Computed values

With TPSSh, we obtain for monoclinic As2Te2S (C2/m) (remark: doubtful: it includes the strain energy of another functional's geometry) an energy of mixing from As2Te3 and As2S3 in the C2/m structure of 49.34 meV/atom.